DFT results

MgAl3 (space group Pm-3m, cubic), spin-orbit: if heavy by r²SCAN with the coupling to phonons → r2SCAN electronic specific heat coefficient γ, including any spin-orbit correction 4.48 mJ/(mol K²)
Sr2Cu2O5 (space group Pnma) by r²SCAN+U → density 4.82 g/cc, energy relative to competing phases 68 meV per atom
Cs2BiSb (space group P21, monoclinic) by r²SCAN+rVV10 → ΔE_f -0.58 eV per atom
HfTa3Ge4As4 (space group P4mm, tetragonal) by r2SCAN meta-GGA → net magnetization 0.00 μB per atom
Sr3Lu4O9 (space group R32, rhombohedral) by DD-r²SCANH with spin-orbit coupling → calculated band-gap energy 5.79 eV
Sr2HgAs2 (space group Cmc21) by r²SCAN+rVV10 → K_0 45 GPa
PbHgSe2 (space group P3m1, trigonal) by DD-r²SCANH with spin-orbit coupling → excess of the smallest direct bandgap over the fundamental bandgap at the DD-r2SCANH level 0.07 eV
Al3O3(PO4) (space group P31m, trigonal) by r2SCAN meta-GGA → net magnetization 0.00 μB per atom
Y6IrO12 (space group R-3) by r2SCAN meta-GGA → mean free path above which phonons carry half of the heat at 300 K (Boltzmann transport, r²SCAN) 45.7 nm, 4ph scattering rate Γ_4ph normalised by the total rate for heat-carrying modes at 300 K (BTE with r2SCAN force constants) 6.8 %
BaSe2 (space group C2/c, monoclinic) by a thermal average over PBEsol's bands (fitted to HSE06's, with spin-orbit coupling) → hole conductivity effective mass (HSE06 bands) 1.472 m_e
La7AcO8Te2Se2 (space group Amm2, orthorhombic) by r²SCAN+rVV10 with the gap of HSE06, with independent particles → extinction coefficient k of the film at 193 nm 1.21, optical constant n of the film at a wavelength of 193 nm 2.40
Ta3Os (space group Pm-3n, cubic) by r2SCAN meta-GGA → density 17.94 g/cc, energy relative to competing phases -68 meV per atom, cohesive energy per atom 8.37 eV per atom, DOS at the Fermi level 0.60 per eV per atom
K10Zn4Ge4SeS16 (space group R3m, rhombohedral) by HSE06 hybrid DFT → volume per atom 27.5 Å^3/atom
Mo3O3N (space group P63/m, hexagonal) by DFT (PBEsol) → net magnetization 0.00 μB per atom
MgAlB4(112) surface (space group Immm, orthorhombic) by r2SCAN meta-GGA → surface formation energy 2.12 J/m²
HgCd2ZnSe4 (space group P-42m), temperature: 150 by Boltzmann equation in r²SCAN+rVV10 → r2SCAN BTE lattice thermal conductivity at 150 K, averaged over x, y and z 3.06 W m⁻¹ K⁻¹, κ_lat along the lowest-conductivity axis (T = 150 K, BTE, r²SCAN) 2.99 W m⁻¹ K⁻¹, ratio of largest to smallest principal lattice thermal conductivity at 150 K from the phonon Boltzmann equation at the r²SCAN level 1.07, average relative linewidth ⟨Γ/ω⟩ at 150 K from the r2SCAN phonon Boltzmann equation 1.62 %, ratio of coherence conductivity κ_c to total lattice thermal conductivity κ_L at 150 K (BTE with the r2SCAN functional) 2.38 %
Pd3Au4 (space group C2/m, monoclinic) by r2SCAN meta-GGA → shear modulus G 43 GPa, modulus of elasticity in tension 118 GPa
CsNi2CoO6 (space group P-31m, trigonal), temperature: 600, bands: hse06, carriers: electrons, doping: 19 by perturbation theory (r²SCAN+U) → high-frequency dielectric constant ε_∞ used in the AMSET calculation 5.7
CuPd2Ir3O6 (space group P-3m1), (01-11) surface by r2SCAN meta-GGA → workfunction 4.95 eV
Ti2V7Ag3Cd4 (space group P4/mmm, tetragonal), spin-orbit: if heavy by anisotropic Eliashberg theory in r²SCAN → r2SCAN superconducting critical temperature from the anisotropic Eliashberg equations with any spin–orbit coupling (SOC) correction applied 25.0 K
BaSrScGaO5 (space group C2, monoclinic) by a fit to the RPA's screening (on r²SCAN's bands) → inverse screening length μ 1.39 Å⁻¹
TlCuO2 (space group R-3m, rhombohedral) by r²SCAN+U → net magnetization 0.00 μB per atom
(BF3)(CF4)2(ClO2F) (space group P1), (1-10) surface by r²SCAN+rVV10 → surface formation energy 0.09 J/m²
CaCo2O4 (space group Pnma) by r²SCAN+rVV10 → density 5.71 g/cc, energy relative to competing phases 18 meV per atom, cohesive energy per atom 5.34 eV per atom